Simulation summary

the tetragonal Mg$_2$SeTe(110) surface [I$\bar{4}$2d] (13.1 Å film) was studied in optB86b-vdW, where its ionization potential equals 6.0 eV.
the full-Heusler Sr$_2$AuBi(110) surface (13.9 Å film) was studied in GGA-PBEsol, where its ionization potential equals 3.1 eV.
Within HISS, an isolated sheet of rhombohedral GeI$_2$ [R$\bar{3}$m] (2 layers) is found to have an ionization potential of 6.5 eV.
Within HSE12, an isolated sheet of In$_2$Te$_3$ (remark: doubtful) is found to have an ionization potential of 5.5 eV.